Simulation summary

According to RPBE//rev-vdW-DF2, adsorbed F atom on Ti5Si3(0001) with mixed Si–Ti termination (remark: the same calculation in rev-vdW-DF2 missed its lab check on binding energies; its magnetic state may differ from rev-vdW-DF2's; the program warned about an electronic state) has a free energy of adsorption with harmonic vibrational contributions at 200 °C and 10 Pa of -4.75 eV, a free energy of adsorption with harmonic vibrational contributions at 300 °C and 10 Pa of -4.54 eV and a free energy of adsorption with harmonic vibrational contributions at 400 °C and 10 Pa of -4.32 eV.

At the r²SCAN+rVV10 level, the etch step (*Si)2(*SiF)CF + HF(g) → (*Si)(*SiF)CHF + *SiF (HF breaking the C-Si back bond; C in place of the reacting Si atom) on F-terminated Si(100)-(2×1) (one F per dimer atom) (1.18 nm² surface cell) shows a length of the newly formed C–H bond in the product of 1.09 Å and a length of the newly formed Si–F bond in the product of 1.63 Å.

According to r²SCAN, V_O–2F complex near the interface of a-Al2O3 on a-In3GaZn2O8 (0.4 Å into the a-Al2O3 from interface 2) (remark: one site in one model; shallow levels aren't counted; includes a wider rearrangement of the stack) has a stable charge q between the valence and conduction band edges of a-In3GaZn2O8 of 0.00 e.

At the binary-encounter-Bethe (BEB) theory on Hartree-Fock orbitals with an ωB97M-V threshold level, gaseous GeCl3(SMe) (name: trichloro(methanethiolato)germane) (remark: not checked against measurements) shows a total EI cross section (10 eV) of 0.0295 Å², a total EI cross section (12 eV) of 0.388 Å², a total EI cross section (15 eV) of 2.06 Å², a total EI cross section (20 eV) of 6.33 Å², a total EI cross section (30 eV) of 12.2 Å² and a total EI cross section (50 eV) of 16.9 Å².

At the PBE0-D3(BJ) level, the gas-phase reaction CoHBr → Co + HBr (remark: not checked against measurements; the saddle lies below the separated products) shows a ΔH‡ (298 K), one step of 200.6 kJ mol⁻¹ and an entropy of activation at 298 K and 1 bar (one step) of 2 J/(mol K).

According to a collision-limit estimate on CCSD(T)//PBE0-D3(BJ), the gas-phase reaction HfCl3(SH) → HfCl3 + SH (remark: not checked against measurements) has a log10(k∞,max/s⁻¹) at 200 °C of -25.6, a log10(k∞,max/s⁻¹) at 300 °C of -18.2 and a log10(k∞,max/s⁻¹) at 400 °C of -13.0.

At the r²SCAN on r²SCAN+rVV10 geometries level, an Al atom (in AlClH2N; bonded to N and Cl, and to 2 O of the surface) of the adsorbed product of the step O-AlCl2* + NH3 → O-AlCl(NH2)* + HCl (earlier: AlCl3 monomer binds at O-H and loses Cl as HCl) on (101) surface of α-cristobalite SiO2 with a single-silanol density of 4.9 nm⁻² (coverage = 0.61/nm2) (remark: the product may have lower forms) shows a ground-state partial charge on Al from Bader analysis of 2.45 e, a Bader charge of Al with the core hole (hole charge included) of 2.82 e and a gain in QTAIM electron population of the adsorbate due to the core hole (exaggerates the charge transfer) of 0.27.

At the RPBE level, MgIn (P4/mmm) (remark: not checked against measurements) shows a ballistic conductance per unit area across the (001) plane of 0.846 ×10¹⁵ S/m², a ballistic conductance per unit area across the (100) plane of 0.921 ×10¹⁵ S/m², a ballistic conductance per unit area across the (110) plane of 0.995 ×10¹⁵ S/m², a ballistic conductance per unit area across the (101) plane of 0.913 ×10¹⁵ S/m², a ballistic conductance per unit area across the (111) plane of 0.980 ×10¹⁵ S/m² and a direction-averaged specific Sharvin conductance of 0.936 ×10¹⁵ S/m².

At the HSE06-D3(BJ)//r²SCAN+rVV10 level, the reaction Mo(C6H6)2 → Mo(C6H6)* + C6H6 at a full inhibitor layer of acetylacetone (enol) (bound by Hacac + OH* → C5H7O2* + H2O; 3.6 per nm²), less one molecule per cell, on amorphous Al2O3 with 7.2 OH per nm² (1.11 nm² cell) (remark: not checked against measurements; a lower path may exist; from a constrained structure, not a true saddle; one patch of a glass that a learned potential made; the constraint may raise the top; the slab has a lower form; the true top may be higher) shows a reaction barrier from the adsorbed state of 2.67 eV.

According to harmonic transition-state theory on r²SCAN+rVV10//rev-vdW-DF2, the reaction MoO(PhEt)* → Mo(PhEt)* + O* on Mo(321) (PhEt: ethylbenzene) (remark: the same calculation in rev-vdW-DF2 missed its lab check on barriers) has a log10 k_fwd (s⁻¹) at 200 °C of 1.7, a log10 k_fwd (s⁻¹) at 300 °C of 3.6, a log10 k_fwd (s⁻¹) at 400 °C of 4.9 and a log10 kb (s⁻¹ per site, unit coverages) at 300 °C of 4.3.

According to transition-state theory on r²SCAN+rVV10, the reaction Ti(NMe2)4 → Ti(NMe2)3* + NMe2* (Ti(NMe2)4 = tetrakis(dimethylamido)titanium) at a full inhibitor layer of butanethiol (bound by BuSH → C4H9S* + ½ H2; 5.7 per nm²) on Ru (0001), bare (supercell area 1.57 nm², p_gas = 10 Pa) (remark: not checked against measurements; a surface atom is drawn up, over an unknown barrier; from a constrained structure, not a true saddle; the final products' energy is unknown; the top may be a constrained point on the way into the layer; with estimated vibrations) has a log10 of the net rate per site in s⁻¹ at 150 °C, for this reaction in the absence of competing ones of -89.6, a log10 of the net rate per site in s⁻¹ at 250 °C, for this reaction in the absence of competing ones of -73.8 and a log10 of the net rate per site in s⁻¹ at 350 °C, for this reaction in the absence of competing ones of -63.0.

At the r²SCAN level, a Ga atom (with a share of the trapped electrons; neighbours O at 1.87, 1.90 and 1.92 Å; nearest metal In at 2.64 Å; 1.58 Å from the defect) at an O vacancy (charge 0; the missing O was bonded to 1 In and 2 Ga; nearest metals Ga at 1.6 Å, In at 1.7 Å, Ga at 2.5 Å, Zn at 3.0 Å and Ga at 3.5 Å) in InGaZnO4 in a low-density amorphous state at 5.53 g/cm³ (remark: such values missed their lab check; a learned potential made the glass) shows a NQCC C_Q for Ga-71 of -15.0 MHz and an asymmetry parameter η of the electric field gradient tensor of 0.75.

At the rev-vdW-DF2 level, the formation of HCl* and OH* from H2O* and Cl* on the (001) facet of β-Mo2N terminated by both molybdenum and nitrogen (remark: not checked against measurements) shows a reaction energy E_rxn, non-interacting separate adsorbates of 1.33 eV.

At the rev-vdW-DF2 level, W(100) with one W atom 1.5 Å below the surface replaced by Zn shows a height of the zinc atom over the uppermost atoms of the pristine surface of -1.49 Å, a Zn displacement from the ideal lattice site of 0.13 Å, a distance from the zinc atom to its nearest tungsten neighbor of 2.62 Å, a net Bader charge of Zn of -0.06 e and a greatest distance moved by a host atom of 0.05 Å.

According to r²SCAN, a Zn atom (bonded to 4 O; 2.30 Å from the defect) at interstitial H (charge +1; as a hydroxyl; nearest metals Zn at 2.3 Å, Zn at 2.5 Å, Ga at 2.5 Å, In at 2.9 Å and Ga at 3.0 Å) in amorphous phase of In-Ga-Zn-O with 1:1:2 cation stoichiometry (remark: not checked against measurements; a learned potential made the glass; without the cell's charged background, about 0.2 eV higher per unit of positive charge; with the core hole its sign may differ) has a Zn 1s binding energy shift without final-state effects, relative to the Zn average in the defect-free film of -0.21 eV and a Zn 1s binding energy shift in the initial-state approximation, relative to the same atom without the defect of 0.24 eV.

According to scalar-relativistic PBE0, the isolated neutral F–Ar diatomic system (zero of energy at infinitely separated atoms, lowest electronic state obtained) (remark: not checked against measurements) has a V(r = 0.35 Å) of 1061.8 eV, a V(r = 0.4 Å) of 775.6 eV, a V(r = 0.45 Å) of 587.1 eV, a V(r = 0.5 Å) of 449.6 eV, a V(r = 0.6 Å) of 254.2 eV and a V(r = 0.7 Å) of 142.8 eV.